Computed values

1. Cu(111) + 1.1 Br nm⁻² (terrace), etch step *CuBr + *Br → CuBr2(g) (the Cu is an adatom, and takes Br from the terrace), 0.88 nm² cell: transition-state theory on rev-vdW-DF2//r2SCAN+rVV10 (remark: not checked against measurements; a higher saddle may lie on the way; the products lie above the transition state) log10 of the rate constant of crossing the barrier in s⁻¹ (25 °C) 10.8, log10 of the rate constant of crossing the barrier in s⁻¹ (250 °C) 11.5, log10 of the rate constant of crossing the barrier in s⁻¹ (600 °C) 11.9
2. amorphous InGaZnO4 (cooled at 270 K/ps), O atom (bonded to 1 In, 1 Ga and 1 Zn at 1.79 to 2.13 Å), defect-free, quenched sample 3: r2SCAN (remark: such values missed their lab check; a learned potential made the glass) quadrupole coupling C_Q of ¹⁷O 5.00 MHz, field-gradient asymmetry η 0.85
3. the gas-phase reaction Mo(OEt)6 → MoH(OEt)5 + MeCHO: ωB97M-V//PBE0-D3(BJ) (remark: not checked against measurements) reaction enthalpy at 298 K 142.8 kJ/mol, Gibbs energy of reaction at 298 K and 1 bar 83 kJ/mol, Gibbs energy of reaction at 500 K and 1 bar 41 kJ/mol, Gibbs energy of reaction at 700 K and 1 bar 1 kJ/mol
4. the reaction CHCC* → CH* + C2* on Si-terminated TaSi2(10-12): harmonic transition-state theory on r2SCAN+rVV10//rev-vdW-DF2 (remark: the same calculation in rev-vdW-DF2 missed its lab check on barriers) log10 of the backward rate constant in s⁻¹ (300 °C, per site at unit coverages) 4.2
5. amorphous HfO2 with a surface OH density of 6.7 nm⁻², C atom (bonded to 2 H and 2 C) of intact adsorbed EtCOOH, coverage 0.84 per nm²: HSE06 ΔSCF on r2SCAN+rVV10 geometries (remark: its lab check passed, but had no case like this; one small patch, and a learned potential made the glass) core-level C 1s binding energy (from the vacuum level of the adsorbate-free surface, calibrated to one measured line) 290.64 eV
6. amorphous SiO2 with 4.1 OH per nm², Cl atom (bonded to Ga; one of 3 alike) of intact adsorbed GaCl3, coverage 0.69 per nm²: HSE06 ΔSCF on r2SCAN+rVV10 geometries (remark: its lab check passed, but had no case like this; one small patch, and a learned potential made the glass; the surface is metastable, as it has a lower form) core-level Cl 2p3/2 binding energy (from the vacuum level of the adsorbate-free surface, calibrated to one measured line) 204.68 eV
7. the reaction CH3C(O)2CHC(C)O* + O* → CH3C(O)2CC(C)O* + OH* on Mo(110): rev-vdW-DF2 (remark: this method missed its lab check) activation barrier from the separately adsorbed reactants 2.10 eV
8. SiO2-covered Si(110), O atom (bonded to 2 Si at 1.63 to 1.64 Å with an angle of 125°; 2.5 Å from the defect's centre; 1.1 Å into the amorphous SiO2 from the interface) at interstitial H (charge +1; 1.4 Å into the Si from the interface) in a stack: r2SCAN ΔSCF on HSE06 geometries (remark: atoms' shifts narrowly missed their lab check; one small model of the interface) core-level O 1s binding-energy shift (relative to the mean line inside the amorphous SiO2 without the defect) -0.34 eV
9. the aqueous conversion of [Ga(CH3N5)2(OH)2(H2O)2]⁺ (octahedral, singlet, ligand bound by 2 ring N, protonated at ring N ×2) to [Ga(CH3N5)2(OH)2(H2O)]⁺ (trigonal bipyramidal, singlet, ligand bound by 2 ring N, protonated at ring N ×2), balanced by liquid water; ligand, in any protonation state: 5-aminotetrazolate: r2SCAN-D4/SMD//B3LYP-D4 with no outer waters (remark: not checked against measurements) standard Gibbs energy change at 25 °C 1.1 kJ/mol
10. gaseous InH2(OEt), name: ethoxodihydridoindium: ωB97M-V//ωB97X-D3(BJ) change in the cation's energy on relaxing from the neutral's geometry -0.78 eV, change in the anion's energy on relaxing from the neutral's geometry -0.57 eV
11. gas-phase ligand exchange Ir(acac)(CO)2 + AlH(CH3)2 → IrH(CO)2 + Al(acac)(CH3)2, acac: acetylacetonate: PBE0-D3(BJ)//ωB97X-D3(BJ) (remark: not checked against measurements) reaction enthalpy at 298 K -72.3 kJ/mol
12. dissociative (e,2e) reaction of gas-phase SeO2Br leading to neutral SeOBr and the O⁺ ion: ωB97M-V//ωB97X-D3(BJ) (remark: not checked against measurements) thermochemical threshold energy at 0 K 16.13 eV
13. Si-terminated C49-TiSi2(021) slab (cell edges a < c < b) with adsorbed SiHBr2: rev-vdW-DF2 (remark: this method missed its lab check) formation energy (against HBr(g), SiH4(g) and H2(g)) -2.56 eV
14. amorphous 1:3:2 indium-gallium-zinc oxide, O atom (bonded to 2 In, 1 Ga and 1 Zn; 2.91 Å from the defect) at an O vacancy holding one H (charge -1; as H on metal; the missing O was bonded to 1 In, 1 Ga and 1 Zn; nearest metals Zn at 1.5 Å, Ga at 1.6 Å, In at 2.4 Å, Ga at 3.1 Å and Zn at 3.3 Å): LAK on r2SCAN geometries (remark: such values missed their lab check; a learned potential made the glass; the structure isn't a minimum in HSE06; metals trap two of the electrons, and in HSE06 such forms are almost never as stable as charge +1) quadrupole coupling C_Q of ¹⁷O 2.35 MHz
15. OH/H-terminated Si(100)-(2×1) (one of each per dimer, all OH on the same side of the dimer row), surface O atom (bonded to Si, and to Zr of the adsorbate; level with the adsorbate-free surface's top heavy atom) beside reacted Zr(NMe2)4 (turned into C8H25N4Zr (with H from the slab, on O)), coverage 0.85 per nm²: r2SCAN ΔSCF on r2SCAN+rVV10 geometries (remark: its lab check passed, but had no case like this; other products may be lower) core-level O 1s binding energy (from the vacuum level of the adsorbate-free surface, calibrated to one measured line) 534.91 eV
16. β-Si3N4(0001) with 6.0 OH and 6.0 NH per nm², C atom (in C3H9Si; bonded to 3 H and Si; one of 3 alike) of the adsorbed product of the step O-H* + SiMe3(NMe2) → O-SiMe3* + HNMe2, coverage 0.67 per nm²: PBEsol ΔSCF on r2SCAN+rVV10 geometries (remark: its lab check passed, but had no case like this; the surface is metastable, as it has a lower form; the product may have lower forms) core-level C 1s binding energy (from the vacuum level of the adsorbate-free surface, calibrated to one measured line) 289.67 eV
17. YNb6Sn6 (space group No. 191), r2SCAN structure: HSE06 product ρλ of resistivity and mean free path (constant mean free path, along a) 46.1 ×10⁻¹⁶ Ω m², product ρλ of resistivity and mean free path (constant mean free path, along c) 57.1 ×10⁻¹⁶ Ω m², product ρλ of resistivity and mean free path (constant mean free path, from the conductivity's mean over directions) 49.3 ×10⁻¹⁶ Ω m²
18. Ru(cymene)(chd)/purge/CH3CH(CH3)OH/purge sequence for thermal ALD of Ru on Ru(0001), doses: 10 Pa for 2 s then 100 Pa for 10 s, with 5 s purges, chd: 1,3-cyclohexadiene, cymene: p-cymene: a mean-field microkinetic model on rev-vdW-DF2 (worse than guessing on published processes) (remark: this model missed its lab check; the model has no sink for the precursor's carbon, so any that stays limits growth; no growth of Ru, with solid C favoured; that may be false, as this functional puts deposition too far uphill) net Ru growth per cycle (100 °C) 0.00 atoms/nm², net Ru growth per cycle (200 °C) 0.00 atoms/nm², net Ru growth per cycle (300 °C) 0.00 atoms/nm², net Ru growth per cycle (400 °C) 0.00 atoms/nm²
19. Sr single atom on pristine 1H-phase MoS2 monolayer, free-standing, where it lands: r2SCAN+rVV10 (remark: the spin state depends on the k-mesh) Hirshfeld moment of Sr 0.02 μB, net spin moment 2 μB
20. gas-phase electron-impact dissociative ionization e + PHCl → PH⁺ + Cl + 2e: B2GP-PLYP-D3(BJ)//ωB97X-D3(BJ) (remark: not checked against measurements) thermochemical threshold energy at 0 K 13.30 eV
21. gas-phase dissociative electron attachment e⁻ + SiHMeCl2 → SiHMeCl⁻ + Cl: B2GP-PLYP-D3(BJ)//ωB97X-D3(BJ) (remark: not checked against measurements) thermochemical threshold energy at 0 K 3.24 eV
22. the reaction CH3CH2C* → CH3CHC* + H* on Ir(111): rev-vdW-DF2 (remark: not checked against measurements) reaction energy (each species adsorbed separately) 0.07 eV
23. aqueous [Zn(HPO4)(H2O)5] complex, octahedral, singlet, ligand bound by 1 phosphoryl O, protonated at phosphoryl O; ligand, in any protonation state: phosphate: ωB97M-V/SMD//B3LYP-D4 with 12 explicit outer waters total intrinsic atomic orbital charge on the outer waters 0.03 e
24. (N2)_i in amorphous In–Ga–Zn–O (In:Ga:Zn = 3:1:2), at a site beside a void where it rests at charge 0 as an N2 molecule, with N bonded to Zn at 2.18 Å, and N bonded to Zn at 2.28 Å, Fermi level at the conduction band minimum, against N2 gas: HISS (remark: a learned potential made the glass; not checked against measurements; without dispersion; one site in one model) formation energy (charge 0) 1.23 eV